Compound; Symmetry; Functional; Remark; Electron effective mass [electron masses]
NbBiPb2O6; R3, rhombohedral; r2SCAN+rVV10; -; 0.84
KRbCs2Cl4; P2/m, monoclinic; DFT-PBEsol; -; 0.41
PbAlO3; P-31m, trigonal; MS-PBEl; doubtful: the gap is so narrow that the bands may be inverted; 0.08
AuCs2H5; I4mm, tetragonal; DFT-PBEsol; -; 0.75